DFT results

compound  case  theory  remark  result
Ge(001)-2x1:Cl  reaction SiH4(g) + Cl* → H* + SiH3Cl(g) (exchange with a surface group; the two bonds swap partners) at a surface Ge atom, surface supercell of 2.56 nm²  transition-state theory on HSE06-D3(BJ)//r²SCAN+rVV10  not checked against measurements  log10 r (r in s⁻¹ per free site), from the gas phase at 1 Torr and 300 °C -6.4; log10 r (r in s⁻¹ per free site), from the gas phase at 1 Torr and 400 °C -5.0; log10 r (r in s⁻¹ per free site), from the gas phase at 1 Torr and 500 °C -3.9
H-terminated Si(001)-(2×1) apart from the reaction site, with one subsurface Ga atom directly below the reaction site  reaction Ge2H6(g) → GeH3* + GeH3* (dissociative adsorption) at the two atoms of one dimer (bare Si and bare Si), surface supercell of 2.36 nm²  transition-state theory on r²SCAN+rVV10  this method missed its lab check on barriers  log10 r (r in s⁻¹ per free site), from the gas phase at 1 Torr and 400 °C 1.3; log10 r (r in s⁻¹ per free site), from the gas phase at 1 Torr and 600 °C 1.5; log10 r (r in s⁻¹ per free site), from the gas phase at 1 Torr and 800 °C 1.7; log10 r (r in s⁻¹ per free site), from the gas phase at 1 Torr and 1000 °C 1.9; log₁₀ of the first-order rate constant for reaction from the adsorbed state, in s⁻¹, at 400 °C 9.2; log₁₀ of the first-order rate constant for reaction from the adsorbed state, in s⁻¹, at 600 °C 10.0